Computed values

Calculations on Pt2Pd4In [C2/m] with PET-MAD-S 1.6 (machine-learned potential) yield an enthalpy of formation of -0.32 eV per atom.